Simulation summary

DFT (LDA) run on PtSSe, two-dimensional structure, same cell size and shape as SnSSe (remark: doubtful) finished: electron affinity = 5.15 eV